Calculated properties

- AgNi₃Pd₄(001) [#123]: r²SCAN γ_surf 1.3 J/m2